Calculated properties

ScInN₂ (space group No. 47), V_N[0] center (next to 6 Sc), 24-atom supercell, referenced to the pure elements by r2SCAN → E_form 4.81 eV
Ti3InN (space group Cmmm), S substituting for N, 1 in 6 by r²SCAN+SOC (remark: doubtful: it includes the strain energy of another functional's geometry) → ΔE_sub 1.79 eV